Simulation summary

Task: estimate the PBEsol ΔSCF on r²SCAN geometries result for B on Mg's site next to F on O's site in MgO (space group Fm-3m) (charge 0, atom: B with 2 O at 1.46 to 1.47 Å and 3 Mg at 2.30 to 2.35 Å, part of the defect) (remark: such values missed their lab check, which had only other elements).
Answer: core-level B 1s binding-energy shift (relative to B on Mg's site at charge +1) -3.08 eV

Q: What does PBEsol ΔSCF on r²SCAN geometries give for a B–Y defect pair (BAl–YAl) in aluminum nitride AlN (charge 0, atom: B with 3 N at 1.47 to 1.55 Å, part of the defect) (remark: such values missed their lab check, which had only other elements)?
A: The core-level B 1s binding-energy shift (relative to B on Al's site at charge 0) is -0.28 eV.